First-principles data

Task: estimate the HSE result for Br on C's site in 4H-SiC in P63mc (4H polytype, hexagonal (h) C site, charge +3) (remark: from a small supercell, whose images affect the defect strongly).
Answer: on-site force constant of Br along the softest direction 14.9 eV/Å², middle eigenvalue of the on-site force-constant matrix of Br 15.2 eV/Å² and Br self-force constant along the stiffest principal axis 15.2 eV/Å²